* TiClF [P63/mmc], (11-20) surface, 4.0 Å film: r2SCAN (remark: doubtful: it includes the strain energy of another functional's geometry) γ_surf -0.03 J/m²
* CaBi2 [Cmcm], (001) surface, 11.3 Å film: revPBE+D3(BJ) workfunction 3.68 eV
* monoclinic MoSSe [Cm], nanosheet, 2 layers: r2SCAN+rVV10 electron affinity 4.29 eV
* trigonal Zn2NCl [P3m1]: PET-OMAD-S+D3(BJ) (machine-learned potential) cell volume per atom 15.7 A^3/atom
* rhombohedral Al2PSb [R3m], Al_Sb[0] center, 28-atom cell: PBEsol average nearest-neighbor outward relaxation at the defect site -0.108 Å, maximum host-atom displacement 0.234 Å
* hexagonal GeO2 (0001), 7.6 Å film: PBEsol ionisation energy 8.24 eV
* hexagonal SnSSe [P6_3mc], nanosheet, 4 layers: HSE06@PBE (remark: doubtful) ionisation energy 6.86 eV
* Ge2SSe, P_S center in a sheet, under -1.2% of biaxial strain in its plane, 12.5% P: PBE calculated widest gap in the density of states around EF 0.945 eV, calculated energy gap between occupied and unoccupied states 0.000 eV
* orthorhombic Ta2O5 (010) [Cmmm], 6.6 Å film: HSE06@PBE electron affinity 3.04 eV [experiment: Ta2O5 (phase not stated): electron affinity = 3.3 eV]
* TiFeSb4 [I422], (100) surface, 6.6 Å film: PBE workfunction 4.80 eV
* monoclinic Ga3AlP4 [Cm]: PBE cell volume per atom 20.9 A^3/atom
* orthorhombic Mg4S2SeTe [Cmmm], Vac_Se[0] center, 32-atom cell, from the pure elements: PBEsol defect formation energy 3.66 eV